First-principles data

Q: What does r2SCAN give for an In atom (bonded to 5 O; to 6 O without the defect; 2.22 Å from the defect) at an O vacancy (charge +2; the missing O was bonded to 2 In and 1 Zn; nearest metals In at 2.2 Å, In at 2.5 Å, Zn at 2.7 Å, Ga at 3.4 Å and Ga at 3.5 Å) in a-In–Ga–Zn–O with cation ratio In:Ga:Zn = 1:3:2 (remark: not checked against measurements; a learned potential made the glass; includes a lasting rearrangement of the glass; without the cell's charged background, about 0.2 eV higher per unit of positive charge; with the core hole its sign may differ)?
A: The ΔE$_{B}$(In 1s, initial state) with respect to the pristine-film In average is 0.49 eV and the In 1s binding energy shift in the initial-state approximation, relative to the same atom without the defect is 0.48 eV.

Task: estimate the r2SCAN result for an In atom (bonded to 5 O; 3.08 Å from the defect) at an O vacancy (charge 0; the missing O was bonded to 3 Ga; nearest metals Ga at 1.5 Å, Ga at 1.6 Å, Ga at 2.3 Å, In at 3.1 Å and Ga at 3.4 Å) in amorphous ternary oxide containing indium and gallium in a mole ratio of 1 to 5 (remark: not checked against measurements; a learned potential made the glass; with the core hole its sign may differ).
Answer: ΔE$_{B}$(In 1s, initial state) with respect to the pristine-film In average 0.56 eV and In 1s binding energy shift in the initial-state approximation, relative to the same atom without the defect 0.23 eV